{"compound": "Pd7Al", "space_group": "Fm-3m, No. 225", "method": "PET-MAD-S 1.6 (machine-learned potential)", "formation energy per atom [eV per atom]": -0.31}
{"compound": "Si2H2Cl4", "space_group": "P21/c, No. 14", "system": "uniaxially strained by +1% along [001]", "method": "HSE06+BSE", "E_b (lowest direct exciton) [eV]": 1.721, "optical gap (lowest bright exciton) [eV]": 4.123, "BSE refractive index at 589 nm": 1.831}